DFT results

Crystal, Case, Theory, Remark, Result
atomic F adsorbed on clean Ru(10-10), surface coverage 1.09 /nm², r2SCAN+rVV10, -, surface deformation energy 0.07 eV; E_int between the deformed adsorbate and surface -4.52 eV; nonlocal correlation contribution to the adsorption energy (dispersion) -0.08 eV; ΔZPE_ads 0.04 eV; highest normal-mode wavenumber of the adsorbate in the harmonic approximation 430 1/cm
amorphous HfO2 with 6.7 OH per nm², "inhibitor layer of (diethylamino)trimethylsilane (bound by SiMe3(NEt2) + H* → SiC3H9* + C4H11N), 1.19 nm² cell", optB88-vdW//r2SCAN+rVV10, r2SCAN+rVV10 missed its lab check on layers' densities and losses; one patch of a glass that a learned potential made, stepwise reaction energy per added molecule for a coverage increase from 0 to 0.8 molecules/nm² -1.03 eV; stepwise reaction energy per added molecule for a coverage increase from 0.8 to 1.7 molecules/nm² -1.15 eV; stepwise reaction energy per added molecule for a coverage increase from 1.7 to 2.5 molecules/nm² -0.85 eV; stepwise reaction energy per added molecule for a coverage increase from 2.5 to 3.3 molecules/nm² -0.61 eV